At the LAK on r²SCAN geometries level, an O atom (bonded to 1 In, 1 Ga and 2 Zn; 3.45 Å from the defect) at an O vacancy holding one H (charge +1; as H on metal; the missing O was bonded to 3 In and 1 Zn; nearest metals In at 1.9 Å, In at 2.5 Å, Zn at 2.6 Å, In at 2.7 Å and In at 3.3 Å) in amorphous In-Ga-Zn-O (In:Ga:Zn = 2:1:1) (remark: such values missed their lab check; a learned potential made the glass; includes a lasting rearrangement of the glass) shows a ¹⁷O quadrupole coupling C_Q (eQV_zz/h) of 3.52 MHz. At the r²SCAN level, an O atom (bonded to 3 In at 2.10 to 2.19 Å) in a-In₂O₃ (defect-free, quenched sample 2) (remark: such values missed their lab check; a learned potential made the glass) shows a ¹⁷O quadrupole coupling C_Q (eQV_zz/h) of 4.02 MHz and an electric field gradient asymmetry parameter of 0.62. At the r²SCAN level, an O atom (bonded to 1 Ga and 2 Zn; 2.93 Å from the defect) at interstitial H (charge -1; as H on metal; nearest metals Zn at 1.7 Å, Zn at 1.7 Å, In at 2.6 Å, Ga at 3.3 Å and Zn at 3.3 Å) in a-InGaZnO₄ (remark: such values missed their lab check; a learned potential made the glass; usually not the lowest form at this charge) shows a ¹⁷O quadrupole coupling C_Q (eQV_zz/h) of 4.75 MHz and an electric field gradient asymmetry parameter of 0.28. According to HSE06 on r²SCAN geometries, an O atom (bonded to 3 In and 1 Zn; 2.90 Å from the defect) at an O vacancy holding one H (charge -1; as H on metal; the missing O was bonded to 2 In and 2 Zn; nearest metals In at 1.3 Å, In at 1.7 Å, In at 2.8 Å, Zn at 3.8 Å and Ga at 3.8 Å) in amorphous In-Ga-Zn oxide (In:Ga:Zn = 3:1:2) (remark: such values missed their lab check; a learned potential made the glass; metals trap two of the electrons, and in HSE06 such forms are almost never as stable as charge +1; the sign means little, as η is near 1) has a ¹⁷O quadrupole coupling C_Q (eQV_zz/h) of 3.44 MHz. According to r²SCAN, an O atom (bonded to 2 In and 1 Zn; 3.22 Å from the defect) at an O vacancy holding one H (charge -1; as H on metal; the missing O was bonded to 3 In and 1 Zn; nearest metals In at 1.8 Å, In at 2.0 Å, Zn at 2.1 Å, In at 3.2 Å and In at 3.4 Å) in In-Zn-O in the amorphous phase (In:Zn at. ratio 2:1) (remark: such values missed their lab check; a learned potential made the glass; it may ionize in a larger cell; metals trap two of the electrons, and in HSE06 such forms are almost never as stable as charge +1; includes a lasting rearrangement of the glass) has a ¹⁷O quadrupole coupling C_Q (eQV_zz/h) of 4.79 MHz and an electric field gradient asymmetry parameter of 0.74. At the r²SCAN level, an O atom (bonded to 2 In, 1 Ga and 1 Zn; 3.38 Å from the defect) at interstitial H (charge +1; as a hydroxyl; nearest metals Zn at 2.4 Å, In at 2.4 Å, Zn at 2.5 Å, Zn at 2.7 Å and Zn at 2.7 Å) in amorphous In-Ga-Zn-O (In:Ga:Zn = 1:3:2) (remark: such values missed their lab check; a learned potential made the glass) shows a ¹⁷O quadrupole coupling C_Q (eQV_zz/h) of -2.56 MHz and an electric field gradient asymmetry parameter of 0.84. At the HSE06 on r²SCAN geometries level, an O atom (of a hydroxyl; neighbours Ga at 2.00 Å (which has 4 O), In at 2.28 Å (5 O), Zn at 2.37 Å (5 O); H at 0.974 Å; 0.97 Å from the defect) at interstitial H (charge +1; as a hydroxyl; nearest metals Ga at 2.4 Å, Zn at 2.8 Å, In at 2.8 Å, In at 3.4 Å and In at 3.5 Å) in amorphous In-Ga-Zn-O (In:Ga:Zn = 2:3:1) (remark: such values missed their lab check; a learned potential made the glass; the sign means little, as η is near 1) shows a ¹⁷O quadrupole coupling C_Q (eQV_zz/h) of -5.90 MHz and an electric field gradient asymmetry parameter of 0.92. According to HSE06 on r²SCAN geometries, an O atom (bonded to 4 In; 2.66 Å from the defect) at interstitial H (charge -1; as H on metal; nearest metals In at 1.8 Å, In at 2.2 Å, Ga at 2.6 Å, In at 2.8 Å and In at 3.4 Å) in amorphous In-Ga-Zn-O (In:Ga:Zn = 3:1:1) (remark: such values missed their lab check; a learned potential made the glass; usually not the lowest form at this charge; includes a lasting rearrangement of the glass) has a ¹⁷O quadrupole coupling C_Q (eQV_zz/h) of 3.44 MHz. At the HSE06 on r²SCAN geometries level, an O atom (bonded to 2 Ga; 3.35 Å from the defect) at interstitial H (charge -1; as H on metal; nearest metals Ga at 1.6 Å, In at 2.4 Å, Zn at 2.9 Å, Ga at 2.9 Å and Ga at 3.0 Å) in amorphous In-Ga-Zn-O (In:Ga:Zn = 1:3:6) (remark: such values missed their lab check; a learned potential made the glass; usually not the lowest form at this charge; the sign means little, as η is near 1) shows a ¹⁷O quadrupole coupling C_Q (eQV_zz/h) of 5.23 MHz. According to LAK on r²SCAN geometries, an O atom (bonded to 2 In and 2 Zn; 2.71 Å from the defect) at an O vacancy (charge 0; the missing O was bonded to 4 Zn; nearest metals Zn at 1.7 Å, Zn at 1.9 Å, Zn at 2.1 Å, Zn at 2.8 Å and Zn at 2.9 Å) in In-Zn-O in the amorphous phase (In:Zn at. ratio 1:5) (remark: such values missed their lab check; a learned potential made the glass; it may ionize in a larger cell) has a ¹⁷O quadrupole coupling C_Q (eQV_zz/h) of 3.23 MHz. According to HSE06 on r²SCAN geometries, an O atom (bonded to 2 Ga and 1 Zn; 3.31 Å from the defect) at an O vacancy (charge +2; the missing O was bonded to 1 Ga and 3 Zn; nearest metals Zn at 2.2 Å, Zn at 2.4 Å, Ga at 2.7 Å, Zn at 2.9 Å and In at 3.5 Å) in amorphous In-Ga-Zn-O (In:Ga:Zn = 1:2:1) (remark: such values missed their lab check; a learned potential made the glass) has a ¹⁷O quadrupole coupling C_Q (eQV_zz/h) of 4.93 MHz. According to r²SCAN, an O atom (bonded to 3 In and 1 Zn; 2.84 Å from the defect) at an O vacancy holding two H (charge +2; as one H on metal and a hydroxyl; the missing O was bonded to 1 In and 2 Zn; nearest metals Zn at 1.9 Å, In at 2.2 Å, Zn at 2.4 Å, In at 3.1 Å and Zn at 3.6 Å) in amorphous In-Ga-Zn oxide (In:Ga:Zn = 2:1:3) (remark: such values missed their lab check; a learned potential made the glass) has a ¹⁷O quadrupole coupling C_Q (eQV_zz/h) of 2.07 MHz and an electric field gradient asymmetry parameter of 0.33. At the HSE06 on r²SCAN geometries level, an O atom (bonded to 1 In and 3 Zn at 1.91 to 2.18 Å) in amorphous In-Zn oxide (In:Zn = 1:1) (defect-free, quenched sample 3) (remark: such values missed their lab check; a learned potential made the glass) shows a ¹⁷O quadrupole coupling C_Q (eQV_zz/h) of 1.88 MHz. According to HSE06 on r²SCAN geometries, an O atom (bonded to 3 In and 1 Zn; 3.27 Å from the defect) at interstitial H (charge -1; as a hydroxyl; nearest metals Zn at 2.3 Å, Ga at 2.4 Å, In at 2.6 Å, In at 2.6 Å and In at 2.9 Å) in amorphous In-Ga-Zn oxide (In:Ga:Zn = 10:1:1) (remark: such values missed their lab check; a learned potential made the glass; it may ionize in a larger cell; metals trap two of the electrons, and in HSE06 such forms are almost never as stable as charge +1; includes a lasting rearrangement of the glass) has a ¹⁷O quadrupole coupling C_Q (eQV_zz/h) of 1.77 MHz. At the HSE06 on r²SCAN geometries level, an O atom (bonded to 3 In; 3.84 Å from the defect) at an O vacancy (charge 0; the missing O was bonded to 3 In; nearest metals In at 1.6 Å, In at 2.0 Å, In at 2.2 Å, Ga at 3.0 Å and Zn at 3.2 Å) in amorphous In-Ga-Zn-O (In:Ga:Zn = 4:2:3) (remark: such values missed their lab check; a learned potential made the glass) shows a ¹⁷O quadrupole coupling C_Q (eQV_zz/h) of 6.36 MHz. At the LAK on r²SCAN geometries level, an O atom (bonded to 2 In, 1 Ga and 1 Zn; 2.96 Å from the defect) at an O vacancy holding one H (charge +1; as H on metal; the missing O was bonded to 1 Ga and 2 Zn; nearest metals Zn at 1.7 Å, Zn at 1.8 Å, Ga at 2.6 Å, Zn at 3.1 Å and Ga at 3.2 Å) in amorphous In-Ga-Zn-O (In:Ga:Zn = 1:1:2) (remark: such values missed their lab check; a learned potential made the glass) shows a ¹⁷O quadrupole coupling C_Q (eQV_zz/h) of 4.11 MHz. According to LAK on r²SCAN geometries, an O atom (neighbours Zn at 2.04 Å (which has 4 O), In at 2.09 Å (5 O), Ga at 2.11 Å (5 O), In at 2.16 Å (6 O); 2.79 Å from the defect) at interstitial H (charge -1; as H on metal; nearest metals In at 1.9 Å, In at 2.1 Å, In at 2.9 Å, In at 3.0 Å and Zn at 3.4 Å) in amorphous In-Ga-Zn oxide (In:Ga:Zn = 4:1:1) (remark: such values missed their lab check; a learned potential made the glass; usually not the lowest form at this charge) has a ¹⁷O quadrupole coupling C_Q (eQV_zz/h) of -1.65 MHz and an electric field gradient asymmetry parameter of 0.51. At the LAK on r²SCAN geometries level, an O atom (bonded to 2 In and 2 Ga; 3.34 Å from the defect) at an O vacancy (charge +2; the missing O was bonded to 1 In and 2 Ga; nearest metals Ga at 2.3 Å, Ga at 2.3 Å, Ga at 2.6 Å, Ga at 2.8 Å and In at 3.1 Å) in In-Ga-O in the amorphous phase (In:Ga at. ratio 1:1) (remark: such values missed their lab check; a learned potential made the glass) shows a ¹⁷O quadrupole coupling C_Q (eQV_zz/h) of -2.84 MHz. At the r²SCAN level, an O atom (bonded to 4 In at 2.09 to 2.31 Å) (the higher in coupling of 2 such) in In-Ga-O in the amorphous phase (In:Ga at. ratio 3:1) (defect-free, quenched sample 1) (remark: such values missed their lab check; a learned potential made the glass; the sign means little, as η is near 1) shows a ¹⁷O quadrupole coupling C_Q (eQV_zz/h) of 2.26 MHz and an electric field gradient asymmetry parameter of 0.94. According to LAK on r²SCAN geometries, an O atom (bonded to 1 In and 3 Zn; 3.26 Å from the defect) at an O vacancy holding one H (charge -1; as H on metal; the missing O was bonded to 1 In, 1 Ga and 1 Zn; nearest metals In at 1.7 Å, In at 2.0 Å, In at 2.3 Å, Zn at 2.3 Å and Zn at 3.7 Å) in amorphous In-Ga-Zn-O (In:Ga:Zn = 5:1:6) (remark: such values missed their lab check; a learned potential made the glass; the structure isn't a minimum in HSE06; metals trap two of the electrons, and in HSE06 such forms are almost never as stable as charge +1) has a ¹⁷O quadrupole coupling C_Q (eQV_zz/h) of 2.15 MHz. According to LAK on r²SCAN geometries, an O atom (bonded to 4 Zn at 1.95 to 2.09 Å) in Ga-Zn-O in the amorphous phase (Ga:Zn at. ratio 1:5) (defect-free, quenched sample 2) (remark: such values missed their lab check; a learned potential made the glass; the sign means little, as η is near 1) has a ¹⁷O quadrupole coupling C_Q (eQV_zz/h) of -1.89 MHz. At the LAK on r²SCAN geometries level, an O atom (bonded to 2 In and 2 Zn at 1.96 to 2.31 Å) in amorphous In-Zn oxide (In:Zn = 1:3) (defect-free, quenched sample 1) (remark: such values missed their lab check; a learned potential made the glass) shows a ¹⁷O quadrupole coupling C_Q (eQV_zz/h) of -1.43 MHz.